Calculated properties

## Pb2IrO6 [P42/mnm, No. 136], (101) facet
r²SCAN results
surface energy γ: 0.6 J m⁻²

## Cr3B2 [Cmmm, No. 65], (131) facet
r²SCAN results
work function Φ: 4.2 eV

## Al2S3 (dialuminum trisulfide) [R-3c, No. 167], (0001) facet
r²SCAN results
ionization energy (IE) calculated with a semilocal XC functional: 7.40 eV
electron affinity E_ea calculated with a semilocal XC functional: 4.52 eV

## PaPt8 [I4/mmm, No. 139]
r²SCAN results
formation energy: -0.6 eV/atom

## NaHoGe2Te4 [Pbam, No. 55]
the Wannier-Mott model (on r²SCAN's masses and permittivity) results
remark: by the Wannier-Mott model; 4f levels left out
calculated exciton binding energy included in the optical gap: 0.03 eV

## TaMoSi2N5 [P-6m2, No. 187]
r²SCAN results
magnetization M: 0.0 μB/atom

## CsNaLa2Th5Sb8 [P-3m1, No. 164]
r²SCAN+rVV10 results
formation energy: -1.1 eV/atom

## K4CuCl5 [P2/c, No. 13]
r²SCAN results
separation between the STH level and the top of the valence band: 2.18 eV
hole self-trapping energy: 1.05 eV

## ScTiTa2C3N [P4/nmm, No. 129]
r²SCAN results
formation energy: -1.1 eV/atom

## RuB2 (ruthenium diboride) [R-3m, No. 166], (10-11) facet, slab: large
r²SCAN results
ΔE_ads(H2O) at the r²SCAN level: -0.79 eV
ΔE_ads(NH3) at the r²SCAN level: -1.65 eV
E_ads(H2O) − E_ads(NH3) (r2SCAN): 0.86 eV

## CoRhGa2 [Fm-3m, No. 225], (110) facet
RPBE results
DFT-RPBE adsorption energy E_ads of H: -0.18 eV

## Ca7Cd2Se3S6 [P-3m1, No. 164]
r²SCAN+rVV10 results
V/N: 23 A^3/atom

## ReGaSi [Fdd2, No. 43]
r²SCAN+rVV10 results
formation energy: -0.2 eV/atom

## La8O10F3 [R-3m, No. 166]
r²SCAN results
mass per unit volume: 6.42 g/cm3
energy above the lowest-energy combination of other phases: 48 meV/atom
cohesive energy of the solid: 6.76 eV/atom
N(E_F): 0.19 per eV per atom

## Li23Zr12N23 [P31m, No. 157]
HSE06 results
calculated energy band gap: 1.6 eV

## Ba6Cd2As2S5 [R-3m, No. 166]
r²SCAN results
V/N: 31 A^3/atom